Computed values

Crystal	Symmetry	System	Functional	Remark	Result
the aqueous cleavage of the Mo-N bond of MoO2(OH)-NHMoO2OH (a cluster model of the oxidised surface of a nitride of Mo) by acid hydrolysis with H3O⁺	-	3 further explicit waters, etchant at 1 mol/L, hydrolysis	LC-ωPBE-D3(BJ)/SMD//B3LYP-D4	this method missed its lab check; the metal has fewer neighbors than in many solids, so may react far more easily than its film; the metal may hold too few waters; ωB97M-V's barriers on metals are below measured ones; forms with a further bridge, which can be much lower, were left out	ΔG‡(25 °C, largest rise from reactants or any earlier minimum) 36.1 kJ/mol; per-bond log10 TST rate (rate in s⁻¹) for 1 M etchant at T = 25 °C 6.5
gas-phase dissociative ionization e⁻ + PMe2Ph → PMe2⁺ + Ph + 2 e⁻	-	-	CCSD(T)//ωB97X-D3(BJ)	not checked against measurements	thermodynamic threshold energy at 0 K 11.57 eV
ZrAl3	I4/mmm, #139	DO₂₃, stretched along [001] with transverse and shear stresses relaxed	DFT (r2SCAN)	-	small-strain Young's modulus 209 GPa
clean (001)-oriented C54 TiSi2 surface	-	surface Ti atom (bonded to 8 Si, and to I and Ti of the adsorbate; level with the adsorbate-free surface's top heavy atom; one of 2 alike) beside intact adsorbed TiI4, at a coverage of 0.64/nm²	r²SCAN on r²SCAN+rVV10 geometries	the thin slab distorts; the surface is metastable, as it has a lower form; partly dissociated, with a bond stretched by over 18%	initial-state Bader charge of Ti (no core hole) 1.28 e; Ti Bader charge (core-hole state, incl. hole charge) 0.87 e
one H atom on free-standing graphene with one O_4V_2 centre (a divacancy whose 4 rim atoms are O)	-	-	r²SCAN+rVV10	barely checked against measurements	E_ads at the preferred site (vs. isolated atom, > 0 if bound) 2.19 eV; ΔE relative to ½ H2, deepest site 0.14 eV; ΔE_trap at the deepest site (relative to a pristine-sheet adatom, negative if trapped) -1.34 eV
reaction NiCp(NO)* → Ni(NO)* + (Cp)* on Ni/Si-terminated NiSi(111) precovered with 5.2 CH3 per nm²	-	supercell area of 1.16 nm²	harmonic transition-state theory on rev-vdW-DF2	this method missed its lab check on clean surfaces' barriers; the layer rearranges into a higher form than its reference, and a lower one may exist; an adsorbed state may be short-lived; a lower path may have been missed; may be too fast, as any rise to the separated fragments isn't counted	log10 k_fwd (s⁻¹) at 200 °C -4.9; log10 k_fwd (s⁻¹) at 300 °C -1.5; log10 k_fwd (s⁻¹) at 400 °C 0.8
Al2O3(0001) (α phase, clean surface)	-	surface Al atom (bonded to 3 O, and to Cl of the adsorbate; 0.7 Å above the adsorbate-free surface's top heavy atom) beside intact adsorbed WOCl4, at a coverage of 0.73/nm²	PBEsol ΔSCF on r²SCAN+rVV10 geometries	its lab check passed, but had no case like this; partly dissociated, with a bond stretched by over 18%; at best metastable, as a reacted form is lower; a bond of the surface opens	Al 2p3/2 core-level shift with respect to the substrate line 0.66 eV
OOH adsorbed on Ru(0001) precovered with 11.8 O per nm²	-	1.02 nm² cell	rev-vdW-DF2	an adsorbed state may be short-lived	adsorbate net charge from Bader charge analysis -0.43 e; work-function difference between the surface with and without the adsorbate -0.34 eV; highest harmonic vibrational frequency of the adsorbate 3561 cm^-1
Mn-doped Si3Ge (P-4m2, 2.08% of Si sites substituted, 7.5×10²⁰ cm⁻³)	-	ordered alloy, periodic neutral dopants, site beside 2 Si and 2 Ge, undoped r2SCAN lattice, site symmetry mm2, no SOC	TASK on r²SCAN geometries	not checked against measurements; another form is close in energy, and other methods may prefer it; its carriers are neither clearly free nor bound	energy of the conduction valley at 0.33 of the way from Γ to Z relative to the band edge in the undoped host 0.254 eV; doping-induced change in the separation from the CB minimum of the conduction valley at 0.33 along Γ→Z 0.004 eV
third transition state in the aqueous cleavage of the Si-Ge bond of Si(GeH3)(OH)2-GeH3 (a cluster model of SiGe) by HF with HCl	-	3 further explicit waters, etchant at 1 mol/L, its parts already together, associative path; at this point: Si-Ge breaks	ωB97M-V/SMD//B3LYP-D4	-	Wiberg bond order between the central Si and the leaving Ge 0.19; IAO atomic charge at the Si centre 1.52 e; charge of the departing Ge atom in the intrinsic atomic orbital basis -0.36 e
monoclinic As2Se3	P2_1/c, #14	Pt_As, Wyckoff position 4e, coordinated by 3 Se at 2.42 Å on average	hybrid DFT (HSE06)	spin-orbit coupling matters here, and is left out; less sure for a partly filled d or f shell	(+/0) defect level above the top of the valence band 0.55 eV; (+/0) defect level below the bottom of the conduction band 1.48 eV; (0/-) defect level above the top of the valence band 1.24 eV; (0/-) defect level below the bottom of the conduction band 0.80 eV
In(CH3O)2Cl + CH3OH → In(CH3O)3 + HCl (gas-phase protonolysis)	-	-	collision-limit rate theory on r²SCAN-D4//ωB97X-D3(BJ)	the same calculation in ωB97M-V missed its lab check on rates; no saddle was found, and the real rate may be far lower	log10 of an upper limit on the rate constant (cm³ molecule⁻¹ s⁻¹) at 100 °C in the high-pressure limit -23.4; log10 of an upper limit on the rate constant (cm³ molecule⁻¹ s⁻¹) at 200 °C in the high-pressure limit -20.7; log10 of an upper limit on the rate constant (cm³ molecule⁻¹ s⁻¹) at 300 °C in the high-pressure limit -18.9; log10 of an upper limit on the rate constant (cm³ molecule⁻¹ s⁻¹) at 400 °C in the high-pressure limit -17.7
bilayer of GaSe-type GaInS2 (S-Ga-In-S from the bottom) on ZrS2 in AbC BaaB stacking	-	site order bottom to top, uppercase = anion, coherently strained layers	HSE06 on r²SCAN+rVV10 geometries	not checked against measurements	VBM relative to the vacuum level above (at 0.21 of the way from Γ to K) -7.092 eV; layer-resolved VBM weight (layer 1, numbered bottom to top) 11 %; layer-resolved VBM weight (layer 2, numbered bottom to top) 89 %; M-point conduction-band minimum (CBM) measured from the upper-surface vacuum level -5.546 eV; CBM weight on layer 1 from the bottom 99 %; CBM weight on layer 2 from the bottom 1 %
amorphous HfO2 with a surface fluorine density of 6.7 nm⁻²	-	C atom (bonded to 2 O and C) of intact adsorbed acetic acid, at a coverage of 0.84/nm²	HSE06 ΔSCF on r²SCAN+rVV10 geometries	its lab check passed, but had no case like this; one small patch, and a learned potential made the glass; the surface is metastable, as it has a lower form; at best metastable, as a reacted form is lower; a bond of the surface opens; less sure, as electrons probably drifted into a level that the hole pulls down	C 1s binding energy (referenced to the vacuum level of the adsorbate-free surface, calibrated to one measured line) 295.77 eV
amorphous indium-gallium oxide (1:5 In:Ga)	-	O atom (bonded to 1 In and 3 Ga at 1.82 to 2.28 Å), no defects, quench #7	DFT (r2SCAN)	such values missed their lab check; a learned potential made the glass; the sign means little, as η is near 1	¹⁷O quadrupole coupling C_Q (eQV_zz/h) 4.28 MHz; η_Q 0.96
Ni diffusion along the Σ11 symmetric tilt grain boundary of fcc Rh with boundary plane (113) and tilt axis [1-10]	-	-	DFT (r2SCAN)	this method missed its lab check	segregation energy referenced to the solute's lowest-energy site in bulk Rh (negative values favor segregation) -0.08 eV
[Pb(C2H5O7P2)(H2O)3]⁻ dissolved in water	-	roughly square pyramidal, singlet, ligand bound by 2 phosphoryl O, protonated at alcohol O and phosphoryl O; ligand, in any protonation state: 1-hydroxyethane-1,1-diphosphonate	B3LYP-D4/C-PCM with no outer waters	-	shortest Pb–phosphoryl O bond distance 2.385 Å; longest Pb–O(phosphoryl) bond length 2.406 Å; shortest lead–water bond length 2.653 Å; longest Pb–water bond distance 2.914 Å
gas-phase protolysis TaH2(CH3O)Cp2 + CH3OH → TaH(CH3O)2Cp2 + H2	-	-	PBE0-D3(BJ)//ωB97X-D3(BJ)	the same calculation in ωB97M-V missed its lab check on activation energies; part of the path wasn't followed, so the barrier may be higher	activation enthalpy at 298 K relative to the separated reactants on the singlet surface 84.1 kJ/mol
unfunctionalized RuAl(110)	-	ordered monolayer of the thiol C12H10S (R-SH → RS* + ½ H2, R = biphenyl-4-yl), areal density 3.19 nm⁻², 2-molecule supercell	rev-vdW-DF2	not checked against measurements; r2SCAN+rVV10's magnetism here may be an artefact	work function of the bare surface 4.95 eV
(110) surface of germanium with every outermost atom terminated by a single hydrogen atom	-	etch step (*Ge)(*GeH)2Ge• + CF4(g) → (*Ge)(*GeH)2GeF + CF3(g) (the dangling bond taking F from CF4), cell area 1.36 nm²	HSE06-D3(BJ)//r²SCAN+rVV10	its k-points omit Γ, so the gap may be too wide	theoretical band gap of the thin slab before the reaction step, including surface states 1.14 eV; pre-reaction highest occupied energy level of the slab with respect to vacuum -5.04 eV; slab conduction band minimum (CBM) including surface states, relative to vacuum, before reaction -3.90 eV; theoretical HOMO–LUMO gap of the thin slab at the transition state, including surface states 1.33 eV; theoretical thin-slab band gap including surface states after the reaction step and removal of any gaseous product 2.48 eV; E_HOMO of the reacted slab (E_vac = 0, any gas product removed) -5.36 eV
amorphous Al3O3N network	-	reaction Al-N + H2 → Al-H + H-N of one molecule with one Al-N bond, for cleavage of one typical Al–N bond of length 1.89 Å, Al center bound to 1 O and 3 N, departing N bound to 4 Al, angles at N of 82°, 88° and 114° to the bond	PBE0-D3(BJ) on r²SCAN+rVV10 geometries	the same calculation in r2SCAN+rVV10 missed its lab check on reaction energies; a learned potential made the glass; other bonds change too; the search is unsure in glasses with a metal; the attacked bond doesn't fully break	reaction energy ΔE referenced to the isolated molecule and the bare glass, negative if favorable 1.43 eV
non-crystalline In–Ga–Zn oxide with [In]:[Ga]:[Zn] = 2:3:1	-	O atom (bonded to 1 In, 1 Ga and 1 Zn; 3.51 Å from the defect) at interstitial H (charge -1; as H on metal; nearest metals Ga at 1.7 Å, Zn at 1.8 Å, Ga at 2.7 Å, Ga at 3.1 Å and In at 3.2 Å)	LAK on r²SCAN geometries	such values missed their lab check; a learned potential made the glass; usually not the lowest form at this charge	¹⁷O quadrupole coupling C_Q (eQV_zz/h) 5.84 MHz
amorphous indium-gallium oxide (1:1 In:Ga)	-	O atom (bonded to 3 In; 3.98 Å from the defect) at interstitial H (charge +1; as a hydroxyl; nearest metals Ga at 2.4 Å, In at 2.6 Å, In at 2.6 Å, In at 2.7 Å and In at 2.9 Å)	DFT (r2SCAN)	such values missed their lab check; a learned potential made the glass	¹⁷O quadrupole coupling C_Q (eQV_zz/h) 5.94 MHz; η_Q 0.50
Ca-Mo co-doped m-HfO2 (P21/c), 3.12 cat% Ca and 3.12 cat% Mo	-	cell and ions relaxed to zero stress, single Hf30CaMoO64 SQS cell	DFT (LDA)	-	ε_r^S (static, mean) 18.2; smallest principal component of the clamped static dielectric tensor 14.8; intermediate principal clamped static permittivity ε^S 19.0; largest eigenvalue of the static dielectric tensor at fixed strain 20.9
elementary step CHOH(ad) → CH(ad) + OH(ad) on HfSi(210) terminated by Si atoms (axis order b < c < a)	-	-	optB88-vdW//rev-vdW-DF2	the same calculation in rev-vdW-DF2 missed its lab check	transition-state energy relative to the adsorbed reactant 0.17 eV
AbbA/BaC-stacked ZrSSe over GaSe (S, Zr and Se planes from the bottom up)	-	site order bottom to top, uppercase = anion, coherently strained layers	DFT (LDA)	not checked against measurements	van der Waals gap (distance between facing atomic planes) 3.023 Å; electrostatic potential jump from the vacuum below to the vacuum above -160.9 mV; interlayer shear mode of rigid layers 11.5 cm^-1; layer-breathing mode (LBM) frequency for rigid layers 30.0 cm^-1
NH3 attack in aqueous solution that breaks the Si–Si bond of the silicon model compound SiH3-SiH3	-	3 extra explicit H2O, [etchant] = 1 M, direct route, no adduct	DLPNO-CCSD(T)/CBS//B3LYP-D4 plus ωB97M-V/SMD solvation	this method missed its lab check	G(INT1) − G(separated reactants), bond-cleaved species with a new group at the center, 25 °C 140.1 kJ/mol; ΔG(separated reactants → Int2) at 25 °C, with the bond cleaved and a new substituent on the central atom 122.2 kJ/mol; free energy at 25 °C of the third activated complex (2 hydrogen transfers) with the separated reactants taken as zero 127.4 kJ/mol
thermal ALD of Ni on Ni(111) from Ni(acac)2, then chd	-	doses: 10 Pa for 2 s then 100 Pa for 10 s, with 5 s purges, acac: acetylacetonate, chd: 1,3-cyclohexadiene	a mean-field microkinetic model on optB88-vdW//rev-vdW-DF2 (worse than guessing on published processes)	this model missed its lab check; the model has no sink for the precursor's carbon, so any that stays limits growth; no growth of Ni, with solid C favoured; that may be false, as this functional puts deposition too far uphill	net Ni GPC at 100 °C 0.00 atoms/nm²
TiC	Fm-3m	Ir on C's site, rich limits set by the pure elements or spontaneous vacancies, ignoring other compounds	RPBE on r²SCAN geometries	not checked against measurements	heat of solution of bulk iridium at the Ti-rich limit 4.95 eV; heat of solution of bulk iridium at the C-rich limit 5.45 eV
amorphous In-Zn oxide (In:Zn = 5:1)	-	O atom (bonded to 3 In and 1 Zn; 2.85 Å from the defect) at an O vacancy with one H 2.3 Å away (charge -1; as H on metal; the missing O was bonded to 1 In and 2 Zn; the metals nearest to the vacant site are Zn at 1.5 Å, Zn at 1.6 Å, In at 1.8 Å, In at 3.0 Å and In at 3.7 Å)	DFT (r2SCAN)	not checked against measurements; a learned potential made the glass; it may ionize in a larger cell; metals trap two of the electrons, and in HSE06 such forms are almost never as stable as charge +1; without the cell's charged background, about 0.2 eV higher per unit of positive charge; with the core hole its sign may differ	initial-state contribution to the O 1s binding energy shift from the average over O atoms in the defect-free film 0.03 eV; initial-state O 1s core-level binding energy shift relative to the same atom in the defect-free structure -0.09 eV
Ta(110) with one Ta atom 4.6 Å below the surface replaced by Pd	-	-	RPBE on rescaled rev-vdW-DF2 geometries	the same calculation in rev-vdW-DF2 missed its lab check on pure metals	E_sub (Pd replacing Ta, solid Pd and Ta as references) -0.72 eV
β-Si3N4(0001) with 6.0 NH2 and 6.0 NH per nm²	-	reaction N-Ti(NMe2)3* + NH3 + NH3 → N-Ti(NH2)(NMe2)2* + HNMe2 + NH3 (co-reactant's ligand exchange; following N-H* + Ti(NMe2)4 → N-Ti(NMe2)3* + HNMe2; the grafted Ti is bonded to one NH of the surface), 1.50 nm² cell	r²SCAN+rVV10	this method missed its lab check on barriers	activation energy from the adsorbed state 0.89 eV; E(TS) − E(separated reactants) 0.15 eV; E_a,rev (from adsorbed products) 0.49 eV; overall barrier for reaction and desorption, taken as the largest uphill energy difference from any earlier to any later state 0.89 eV